[ωB97X-D3(BJ)] gaseous HfCp(NMe2)3⁺, doublet, cation of: (cyclopentadienyl)tris(dimethylamido)hafnium: energy of zero-point vibrations = 9.017 eV
[ωB97X-D3(BJ)] gaseous Ge(NMe2)3, name: tris(dimethylamido)germanium: energy of zero-point vibrations = 6.735 eV
[ωB97X-D3(BJ)] gaseous NbCl5(CO), name: carbonylpentachloroniobium: energy of zero-point vibrations = 0.396 eV, min. harmonic vib. freq. = 66 cm-1, highest vibrational frequency in the harmonic approximation = 2307 cm-1
[ωB97X-D3(BJ)] gaseous W(NtBu)(NMe2)⁺, singlet, cation of: (tert-butylimido)(dimethylamido)tungsten (remark: a ground state's spin is unsure): energy of zero-point vibrations = 5.731 eV
[ωB97X-D3(BJ)] gaseous Mo(CO)4(PF3)⁻, doublet, anion of: tetracarbonyl(trifluorophosphine)molybdenum: energy of zero-point vibrations = 1.163 eV
[ωB97X-D3(BJ)] gaseous SiH(NHMe)⁻, doublet, anion of: hydrido(methylamido)silicon (remark: more diffuse functions might bind the anion more; the ion is at best metastable): energy of zero-point vibrations = 1.634 eV, min. harmonic vib. freq. = 151 cm-1, highest vibrational frequency in the harmonic approximation = 3585 cm-1
[ωB97X-D3(BJ)] gaseous AlCl2(NC4H8)⁺, doublet, cation of: dichloro(pyrrolidino)aluminium: energy of zero-point vibrations = 3.325 eV
[ωB97X-D3(BJ)] gaseous Co(CO)(NO)(OH2)⁻, doublet, in loosely held pieces, anion of: aqua(carbonyl)(nitrosyl)cobalt: energy of zero-point vibrations = 1.035 eV, min. harmonic vib. freq. = 29 cm-1, highest vibrational frequency in the harmonic approximation = 3852 cm-1
[ωB97X-D3(BJ)] gaseous OsI2⁺, sextet, cation of: osmium diiodide: energy of zero-point vibrations = 0.034 eV
[ωB97X-D3(BJ)] gaseous SeS⁺, doublet, cation of: selenium monosulfide: energy of zero-point vibrations = 0.043 eV, harmonic vibrational frequency = 699 cm-1
[ωB97X-D3(BJ)] gaseous IrCl2Br⁺, quartet, cation of: bromodichloroiridium (remark: a ground state's spin is unsure): energy of zero-point vibrations = 0.097 eV
[ωB97X-D3(BJ)] gaseous SeOCl⁺, singlet, cation of: chlorooxoselenium: energy of zero-point vibrations = 0.119 eV
[ωB97X-D3(BJ)] gaseous AlMe3(PMe3)⁺, doublet, cation of: trimethyl(trimethylphosphine)aluminium: energy of zero-point vibrations = 6.000 eV
[ωB97X-D3(BJ)] gaseous BCl(OH)⁺, singlet, cation of: chloro(hydroxo)boron: energy of zero-point vibrations = 0.477 eV
[ωB97X-D3(BJ)] gaseous YFCl2⁺, doublet, cation of: dichlorofluoroyttrium: energy of zero-point vibrations = 0.106 eV
[ωB97X-D3(BJ)] gaseous CS⁻, doublet, anion of: carbon monosulfide: energy of zero-point vibrations = 0.065 eV, harmonic vibrational frequency = 1050 cm-1
[ωB97X-D3(BJ)] gaseous GeH2(C2H4), name: (ethylene)dihydridogermanium: energy of zero-point vibrations = 1.852 eV
[ωB97X-D3(BJ)] gaseous GeH(NH2), name: amidohydridogermanium: energy of zero-point vibrations = 0.887 eV, min. harmonic vib. freq. = 495 cm-1, highest vibrational frequency in the harmonic approximation = 3710 cm-1
[ωB97X-D3(BJ)] gaseous Zr(vinyl)Cl3⁻, doublet, anion of: trichloro(vinyl)zirconium: energy of zero-point vibrations = 1.179 eV
[ωB97X-D3(BJ)] gaseous TeOF2⁻, doublet, anion of: difluorooxotellurium: energy of zero-point vibrations = 0.141 eV
[ωB97X-D3(BJ)] gaseous AuI2, name: gold diiodide: energy of zero-point vibrations = 0.032 eV
[ωB97X-D3(BJ)] gaseous InF(NH2)2⁻, doublet, anion of: diamidofluoroindium: energy of zero-point vibrations = 1.356 eV, min. harmonic vib. freq. = 71 cm-1, highest vibrational frequency in the harmonic approximation = 3586 cm-1
[ωB97X-D3(BJ)] gaseous Ni(MeCp)⁺, triplet, cation of: (methylcyclopentadienyl)nickel (remark: a ground state's spin is unsure): energy of zero-point vibrations = 3.073 eV
[ωB97X-D3(BJ)] gaseous AlH3(PMe3)⁻, doublet, in loosely held pieces, anion of: trihydrido(trimethylphosphine)aluminium (remark: the ion is at best metastable): energy of zero-point vibrations = 3.575 eV
[ωB97X-D3(BJ)] gaseous AlH(NEtMe2)⁻, doublet, in loosely held pieces, anion of: (ethyldimethylamine)hydridoaluminium (remark: more diffuse functions might bind the anion more; the ion is at best metastable): energy of zero-point vibrations = 4.195 eV
[ωB97X-D3(BJ)] gaseous SiOBr⁻, singlet, anion of: bromooxosilicon: energy of zero-point vibrations = 0.102 eV
[ωB97X-D3(BJ)] gaseous PH2(OH), name: hydroxyphosphine: energy of zero-point vibrations = 0.869 eV, min. harmonic vib. freq. = 283 cm-1, highest vibrational frequency in the harmonic approximation = 3901 cm-1
[ωB97X-D3(BJ)] gaseous SO3⁻, doublet, anion of: sulfur trioxide: energy of zero-point vibrations = 0.307 eV
[ωB97X-D3(BJ)] gaseous OsCl4, name: osmium tetrachloride (remark: a ground state's spin is unsure): energy of zero-point vibrations = 0.139 eV, min. harmonic vib. freq. = 75 cm-1, highest vibrational frequency in the harmonic approximation = 414 cm-1
[ωB97X-D3(BJ)] gaseous GaCl(OiPr), name: chloro(isopropoxo)gallium: energy of zero-point vibrations = 2.707 eV
[ωB97X-D3(BJ)] gaseous SnEtCl3⁻, doublet, anion of: trichloro(ethyl)tin: energy of zero-point vibrations = 1.842 eV
[ωB97X-D3(BJ)] gaseous IrMeCl3⁻, singlet, anion of: trichloro(methyl)iridium (remark: a ground state's spin is unsure): energy of zero-point vibrations = 1.088 eV, min. harmonic vib. freq. = 76 cm-1, highest vibrational frequency in the harmonic approximation = 3154 cm-1